First-principles data

| Compound | Space group | Case | Functional | Remark | Result |
|---|---|---|---|---|---|
| LaCeCu2Sn2 | P-3m1 | - | GGA-PBE | - | largest spin moment on one atom 0.651 μB |
| Al2GaInN4 | I-4, no. 82 | under an applied pressure of 5 GPa | GGA-PBE | - | calculated smallest direct gap 2.260 eV |
| BiGe2S8Sb3 | C222, no. 21 | - | PET-OMat-S (machine-learned potential) | - | volume 24 Å³ per atom |
| NbTi3Si3Ge | Pm | - | GGA-PBEsol | - | energy of formation -0.5 eV per atom |
| Co3Ru4 | R-3m, no. 166 | - | GGA-PBE | doubtful: it includes the strain energy of another functional's geometry | energy of formation 0.2 eV per atom |
| MoO9W2 | Cmmm, no. 65 | (001) plane strained biaxially by +1% | GGA-PBEsol | - | longest distance from W to its first shell of neighbours 1.922 Å; strain normal to the (001) plane -0.112 % |
| Mg4STe3 | P-4m2, no. 115 | - | GGA-PBE | - | energy of formation -1.0 eV per atom |
| InS | C2/m | - | PBE+D3(BJ) | - | bulk modulus 38 GPa |
| Ag4O4PbSr | C2, no. 5 | - | MACE-MPA-0 (machine-learned potential) | - | bulk modulus 35 GPa |
| cubic SrZrO3 | Pm-3m | - | PW91 | - | mean electron mass 0.50 electron masses |
| Ge3InRh2 | Fmm2, no. 42 | - | AM05 | - | volume 16 Å³ per atom |
| ZrSe2 (zirconium diselenide) | Fm-3m, no. 225 | - | r²SCAN+D3(BJ) | - | density of states within about 0.2 eV of the Fermi level 0.375 states/eV per atom; mean Fermi velocity 2.806 10⁵ m/s; energy relative to the P21/c structure 254.6 meV/atom |
| As3B2In | P-6m2, no. 187 | - | optB88-vdW | - | calculated band gap 0.0 eV |
| ZrTiSe2S2 | P3m1 | +1% biaxial strain in the (0001) plane, other dimensions held | DFT-LDA | - | density of states within about 0.4 eV of the Fermi level 0.243 states/eV per atom |
| Ba2BiNbO6 | Fm-3m, no. 225 | - | r²SCAN | - | mean electron mass 1.06 electron masses |
| AlBInN3 | P3m1, no. 156 | - | MACE-MPA-0 (machine-learned potential) | doubtful: the cell is unstable against strain in DFT | elastic constant C11 180.2 GPa; elastic constant C12 221.3 GPa; elastic constant C13 82.92 GPa; elastic constant C33 377.0 GPa; elastic constant C44 53.25 GPa |